Computed values

glassy hafnium magnesium zirconium silicon oxynitride (Hf0.62Mg0.17Zr0.15Si0.06O1.544N0.191) was studied in r2SCAN+rVV10 (remark: a learned potential made the glass; this method failed its lab check; its conductivities tend to be low), where its Allen–Feldman (AF) thermal conductivity at T = 300 K equals 0.797 W/m-K and its coefficient of thermal diffusivity at 300 K equals 0.322 mm²/s.
amorphous Sb35Se38Te27 was studied in r2SCAN+rVV10 (remark: a learned potential made the glass; this method failed its lab check; its conductivities tend to be low), where its Allen–Feldman (AF) thermal conductivity at T = 300 K equals 0.168 W/m-K and its coefficient of thermal diffusivity at 300 K equals 0.134 mm²/s.
Within r2SCAN+rVV10, amorphous Ti36Ge31Hf26La7 oxide (remark: a learned potential made the glass; this method failed its lab check; its conductivities tend to be low) is found to have an Allen–Feldman (AF) thermal conductivity at T = 300 K of 0.774 W/m-K and a coefficient of thermal diffusivity at 300 K of 0.325 mm²/s.
Within r2SCAN+rVV10, amorphous Ti71Bi29 oxide (remark: a learned potential made the glass; this method failed its lab check; its conductivities tend to be low) is found to have an Allen–Feldman (AF) thermal conductivity at T = 300 K of 0.897 W/m-K and a coefficient of thermal diffusivity at 300 K of 0.365 mm²/s.
Within r2SCAN+rVV10, glassy carbon-hydrogen (95 at.% C and 5 at.% H, ρ = 3.457 g/cm³) (remark: a learned potential made the glass; the glass is under strong stress; this method failed its lab check; its conductivities tend to be low) is found to have an Allen–Feldman (AF) thermal conductivity at T = 300 K of 2.73 W/m-K and a coefficient of thermal diffusivity at 300 K of 1.42 mm²/s.
amorphous Si84Sr16 oxynitride with 74% N was studied in r2SCAN+rVV10 (remark: a learned potential made the glass; this method failed its lab check; its conductivities tend to be low), where its Allen–Feldman (AF) thermal conductivity at T = 300 K equals 0.946 W/m-K and its coefficient of thermal diffusivity at 300 K equals 0.488 mm²/s.
Within r2SCAN+rVV10, amorphous Si78Y22 oxynitride with 73% N (remark: a learned potential made the glass; this method failed its lab check; its conductivities tend to be low) is found to have an Allen–Feldman (AF) thermal conductivity at T = 300 K of 0.980 W/m-K and a coefficient of thermal diffusivity at 300 K of 0.471 mm²/s.
glassy C-B-Si (16 at.% B and 15 at.% Si, balance C, ρ = 2.917 g/cm³) was studied in r2SCAN+rVV10 (remark: a learned potential made the glass; this method failed its lab check; its conductivities tend to be low), where its Allen–Feldman (AF) thermal conductivity at T = 300 K equals 1.50 W/m-K and its coefficient of thermal diffusivity at 300 K equals 0.671 mm²/s.